DFT results

At the ωB97X-D3(BJ) level, an intermediate of the gas-phase ligand exchange Ru(C2H5)Cp(CO)2 + AlH3 → RuH(C2H5)(CO)2 + AlH2Cp (singlet state, old and new bonds both present) shows an entropy relative to the separated reactants at 298 K and 1 bar of -154.3 J/(mol K), an additional inter-reactant Ru–Al bond distance of 2.44 Å, a bond order (Mayer) of the additional Ru···Al bonding interaction between the reactants of 0.54, an additional inter-reactant Ru–H bond distance of 1.75 Å, a bond order (Mayer) of the additional Ru···H bonding interaction between the reactants of 0.42 and a q_Hirshfeld (first reactant fragment) of -0.04 e.
According to ωB97X-D3(BJ), the reactant complex of the gas-phase oxidative addition Ru(dmbd)(CO)2 + CH3OH → RuH(CH3O)(dmbd)(CO)2 (singlet; dmbd: 2,3-dimethylbutadiene) has an entropy relative to the separated reactants at 298 K and 1 bar of -165.1 J/(mol K) and a q_Hirshfeld (first reactant fragment) of -0.16 e.
At the ωB97X-D3(BJ) level, the reactant complex of the gas-phase protolysis Ir(acac)(CO)2 + HN(CH3)2 → Ir(N(CH3)2)(CO)2 + Hacac (singlet; Hacac: acetylacetone (enol), acac: acetylacetonate) shows an entropy relative to the separated reactants at 298 K and 1 bar of -158.5 J/(mol K) and a q_Hirshfeld (first reactant fragment) of -0.24 e.
At the ωB97X-D3(BJ) level, an intermediate of the gas-phase reaction HfCpCl3 + Si(NH2)4 → Hf(NH2)Cl3 + Si(NH2)3(cyclo[CHCHCHCHCH]) (singlet, with both the old and the new bonds; second reactant: a molecular model of an amino group; surface modeled: silicon nitride) shows an entropy relative to the separated reactants at 298 K and 1 bar of -203.9 J/(mol K), an additional inter-reactant Hf–N bond distance of 2.29 Å, a bond order (Mayer) of the additional Hf···N bonding interaction between the reactants of 0.55 and a q_Hirshfeld (first reactant fragment) of -0.07 e.
At the ωB97X-D3(BJ) level, an intermediate of the gas-phase ligand exchange Rh(Me-amd)(CO)2 + BH3 → RhH(CO)2 + BH2N(C(CH3)(NCH3))(CH3) (singlet, with both the old and the new bonds; Me-amd: N,N'-dimethylacetamidinate) shows an entropy relative to the separated reactants at 298 K and 1 bar of -181.2 J/(mol K), an additional inter-reactant Rh–B bond distance of 2.24 Å, a bond order (Mayer) of the additional Rh···B bonding interaction between the reactants of 0.22, an additional inter-reactant Rh–H bond distance of 1.88 Å, a bond order (Mayer) of the additional Rh···H bonding interaction between the reactants of 0.27 and a q_Hirshfeld (first reactant fragment) of 0.26 e.
At the ωB97X-D3(BJ) level, an intermediate of the gas-phase ligand exchange Ni(acac)2 + AlH3 → NiH(acac) + AlH2(acac) (triplet, with both the old and the new bonds; acac: acetylacetonate) (remark: a ground state's spin is unsure) shows an entropy relative to the separated reactants at 298 K and 1 bar of -156.1 J/(mol K).
According to ωB97X-D3(BJ), the product-side complex on the gas-phase ligand-exchange pathway from SnCl4 + Al(CH3)3 to Sn(CH3)Cl3 + Al(CH3)2Cl (spin multiplicity 1) has an entropy relative to the separated reactants at 298 K and 1 bar of -155.2 J/(mol K), an additional inter-reactant Cl–Al bond distance of 2.40 Å, a bond order (Mayer) of the additional Cl···Al bonding interaction between the reactants of 0.47 and a q_Hirshfeld (first reactant fragment) of -0.06 e.
At the ωB97X-D3(BJ) level, the product-side complex on the gas-phase ligand-exchange pathway from InF3 + AlI3 to InF2I + AlFI2 (spin multiplicity 1) shows an entropy relative to the separated reactants at 298 K and 1 bar of -158.1 J/(mol K), an additional inter-reactant In–I bond distance of 2.71 Å, a bond order (Mayer) of the additional In···I bonding interaction between the reactants of 0.69, an additional inter-reactant F–Al bond distance of 1.74 Å, a bond order (Mayer) of the additional F···Al bonding interaction between the reactants of 0.77 and a q_Hirshfeld (first reactant fragment) of -0.28 e.
At the ωB97X-D3(BJ) level, the product-side complex on the gas-phase ligand-exchange pathway from RhCl(PF3)2 + AlH3 to RhH(PF3)2 + AlH2Cl (spin multiplicity 1) shows an entropy relative to the separated reactants at 298 K and 1 bar of -144.2 J/(mol K), an additional inter-reactant Rh–Al bond distance of 2.47 Å, a bond order (Mayer) of the additional Rh···Al bonding interaction between the reactants of 0.52, an additional inter-reactant Rh–H bond distance of 1.69 Å, a bond order (Mayer) of the additional Rh···H bonding interaction between the reactants of 0.48 and a q_Hirshfeld (first reactant fragment) of -0.07 e.
According to ωB97X-D3(BJ), the product complex of the gas-phase protolysis Cu(iPr-amd) + CH3OH → Cu(CH3O) + HiPr-amd (singlet; HiPr-amd: N,N'-diisopropylacetamidine, iPr-amd: N,N'-diisopropylacetamidinate) has an entropy relative to the separated reactants at 298 K and 1 bar of -154.6 J/(mol K) and a q_Hirshfeld (first reactant fragment) of 0.37 e.
According to ωB97X-D3(BJ), the product-side complex on the gas-phase ligand-exchange pathway from WF6 + BH3 to WHF5 + BH2F (spin multiplicity 1) has an entropy relative to the separated reactants at 298 K and 1 bar of -128.0 J/(mol K), an additional inter-reactant W–B bond distance of 2.48 Å, a bond order (Mayer) of the additional W···B bonding interaction between the reactants of 0.39, an additional inter-reactant W–H bond distance of 1.86 Å, a bond order (Mayer) of the additional W···H bonding interaction between the reactants of 0.46 and a q_Hirshfeld (first reactant fragment) of -0.04 e.
According to ωB97X-D3(BJ), the reactant-complex minimum on the gas-phase potential energy surface for the oxidative addition IrCl(CO)2 + NH3 → IrH(NH2)Cl(CO)2 (spin multiplicity 1) has an entropy relative to the separated reactants at 298 K and 1 bar of -154.8 J/(mol K) and a q_Hirshfeld (first reactant fragment) of -0.30 e.
According to ωB97X-D3(BJ), the reactant complex for MoO2Br2 + cyclo[NHSiH2NHSiH2] → MoO2(NHSiH2NHSiH2Br)Br in the gas phase (singlet; second reactant: a molecular model of a silazane ring of two Si; surface modeled: silicon nitride) (remark: a structure keeps a stray imaginary mode) has an entropy relative to the separated reactants at 298 K and 1 bar of -175.4 J/(mol K).
According to ωB97X-D3(BJ), the reactant complex of the gas-phase oxidative addition Mo(CH2CHCH2)Cp(CO) + HI → MoH(CH2CHCH2)CpI(CO) (spin multiplicity 1) has an entropy relative to the separated reactants at 298 K and 1 bar of -148.7 J/(mol K) and a q_Hirshfeld (first reactant fragment) of -0.19 e.
At the ωB97X-D3(BJ) level, a reaction intermediate of BCl3 + BH3 → BHCl2 + BH2Cl (ligand exchange, gas phase) (singlet state, old and new bonds both present) shows an entropy relative to the separated reactants at 298 K and 1 bar of -140.9 J/(mol K), a B-B bond length for the extra bond linking the two reactants of 2.02 Å, a Mayer bond order of the additional B–B bond between the two reactants of 0.20 and a q_Hirshfeld (first reactant fragment) of 0.03 e.
According to ωB97X-D3(BJ), the reactant complex of the gas-phase ligand exchange RhCl(CO)2 + Al(N(CH3)2)3 → Rh(N(CH3)2)(CO)2 + Al(N(CH3)2)2Cl (spin multiplicity 1) has an entropy relative to the separated reactants at 298 K and 1 bar of -201.4 J/(mol K), an additional inter-reactant Rh–Al bond distance of 2.57 Å, a bond order (Mayer) of the additional Rh···Al bonding interaction between the reactants of 0.33 and a q_Hirshfeld (first reactant fragment) of -0.03 e.
According to ωB97X-D3(BJ), the product-side complex on the gas-phase ligand-exchange pathway from SiH2Cl2 + Al(C2H5)3 to SiHCl2CH2CH3 + AlH(C2H5)2 (spin multiplicity 1) has an entropy relative to the separated reactants at 298 K and 1 bar of -172.1 J/(mol K), an additional inter-reactant Cl–Al bond distance of 2.54 Å, a bond order (Mayer) of the additional Cl···Al bonding interaction between the reactants of 0.31 and a q_Hirshfeld (first reactant fragment) of 0.04 e.
According to ωB97X-D3(BJ), a reaction intermediate of RhCl(CO)2 + Al(C2H5)3 → Rh(C2H5)(CO)2 + Al(C2H5)2Cl (ligand exchange, gas phase) (singlet state, old and new bonds both present) has an entropy relative to the separated reactants at 298 K and 1 bar of -204.7 J/(mol K), an additional inter-reactant Rh–Al bond distance of 2.65 Å, a bond order (Mayer) of the additional Rh···Al bonding interaction between the reactants of 0.21 and a q_Hirshfeld (first reactant fragment) of 0.08 e.
At the ωB97X-D3(BJ) level, the prereactive complex in the gas-phase abstraction reaction of AlCl3 with SiH3 forming AlCl2 and SiH3Cl (in the doublet electronic state) shows an entropy relative to the separated reactants at 298 K and 1 bar of -129.3 J/(mol K), an additional inter-reactant Al–Si bond distance of 2.70 Å, a bond order (Mayer) of the additional Al···Si bonding interaction between the reactants of 0.39, a q_Hirshfeld (first reactant fragment) of -0.19 e and a summed atomic spin populations Σρ_spin of the reactant 1 fragment of 0.37.
At the ωB97X-D3(BJ) level, the reactant-side complex (gas-phase protolysis, NbF5 + H2O2 → Nb(OOH)F4 + HF) (spin multiplicity 1) shows an entropy relative to the separated reactants at 298 K and 1 bar of -150.3 J/(mol K) and a q_Hirshfeld (first reactant fragment) of -0.16 e.
At the ωB97X-D3(BJ) level, the reactant complex of the gas-phase oxidative addition Ru(chd)(CO)2 + HI → RuH(chd)I(CO)2 (singlet; chd: 1,3-cyclohexadiene) shows an entropy relative to the separated reactants at 298 K and 1 bar of -141.1 J/(mol K) and a q_Hirshfeld (first reactant fragment) of -0.17 e.
According to ωB97X-D3(BJ), the product complex of the gas-phase protolysis Ir(EtCp)(chd) + CH3OH → Ir(CH3O)(chd) + EtCpH (singlet; EtCpH: 1-ethylcyclopentadiene, chd: 1,3-cyclohexadiene) has an entropy relative to the separated reactants at 298 K and 1 bar of -164.0 J/(mol K) and a q_Hirshfeld (first reactant fragment) of 0.19 e.
At the ωB97X-D3(BJ) (ωB97X-V for some structures) level, the reactant complex of the gas-phase ligand exchange MoOF4 + AlH(CH3)2 → MoH(O)F3 + Al(CH3)2F (singlet) shows an entropy relative to the separated reactants at 298 K and 1 bar of -169.7 J/(mol K).
According to ωB97X-D3(BJ), the reactant complex of the gas-phase reaction HfI4 + Si(OH)3(Si(OH)3) → Hf(Si(OH)3)I3 + SiI(OH)3 (singlet; second reactant: a molecular model of an oxygen vacancy, which is an Si-Si bond; surface modeled: silica) has an entropy relative to the separated reactants at 298 K and 1 bar of -196.5 J/(mol K), a r(Hf-O) for the shorter additional inter-reactant bond of 2.27 Å, a Mayer bond order of the shorter additional Hf-O bond between the two reactants of 0.41, a r(Hf-O) for the longer additional inter-reactant bond of 2.30 Å, a Hf-O Mayer bond index for the longer of the additional bonds between the reactant fragments of 0.37 and a q_Hirshfeld (first reactant fragment) of -0.27 e.